Calculated properties

Within DFT-r2SCAN, Na3Li4Sn2 in P-3m1 is found to have a Vzz at the Sn nucleus of -0.60 ×10²¹ V/m² and a tin electric field gradient (EFG) asymmetry parameter of 0.00.